Calculated properties

Calculations on a single Cu adatom at a close-packed step of Pd(100) with transition-state theory on r2SCAN+rVV10 with PBEsol's prefactor (remark: this method missed its lab check on barriers; the slab's magnetism may be an artefact) yield a hop-over (roll-over) step-descent rate per path at 25 °C of 4e-05 s⁻¹, a hop-over (roll-over) step-descent rate per path at 100 °C of 0.10 s⁻¹, a hop-over (roll-over) step-descent rate per path at 250 °C of 810 s⁻¹ and a hop-over (roll-over) step-descent rate per path at 400 °C of 120000 s⁻¹.
Calculations on the Au monomer at an A step (square microfacet) on Pt(111) with transition-state theory on r2SCAN+rVV10 with PBEsol's prefactor (remark: this method missed its lab check on barriers; the slab's magnetism may be an artefact) yield a hop-over (roll-over) step-descent rate per path at 25 °C of 2.5e+09 s⁻¹, a hop-over (roll-over) step-descent rate per path at 100 °C of 8.4e+09 s⁻¹ and a hop-over (roll-over) step-descent rate per path at 250 °C of 3.3e+10 s⁻¹.